DFT results

| crystal | symmetry | system | functional | result |
|---|---|---|---|---|
| zinc blende AlN (110) | - | 13.9 Å thick | DFT (PBEsol) | surface energy 2.43 J/m² |
| Cu2ScN2I | I-4m2 | (100) surface, 6.1 Å film | DFT (PBE) | work function 5.33 eV |
| trigonal ordered In₀.₅Al₀.₅As (112̄0) | P3m1, no. 156 | 4.1 Å thick | HSEsol | ionization potential 6.01 eV |
| YO | Fm-3m | - | DFT (PBE) | volume 14.0 Å³ per atom |
| monoclinic RuCoAl₂ | P2₁, no. 4 | - | DFT (PBE) | density of states within about 0.2 eV of the Fermi level 0.756 states/eV per atom |
| MnP-type NiSi (001) | Pnma, no. 62 | 13.8 Å thick | revPBE | density of states within about 0.2 eV of the Fermi level 0.399 states/eV per atom |
| rhombohedral CdZn₃S₃Se | R3m, no. 160 | Ga substitutional on Cd (GaCd), 1 of 4 replaced | DFT (PBEsol) | substitution energy 1.01 eV |
| rhombohedral ordered Mg₀.₆Zn₀.₄O | R3̄m, no. 166 | Cu substitutional on Mg (CuMg) (site 1 of 2), 1 of 12 replaced | DFT (PBE) | calculated widest gap near the Fermi level 0.982 eV; calculated gap between filled and empty levels 0.000 eV |